formula  space group  theory  result
cubic Co3GaN  Pm-3m  PBE  density of states within about 0.2 eV of the Fermi level 0.627 states/eV per atom; spin polarisation near the Fermi level -24.34 %; largest spin moment on one atom 0.786 μB
CdMg6Se2Te5  R3m  LDA  hole mass (harmonic mean over directions) 0.349 m_e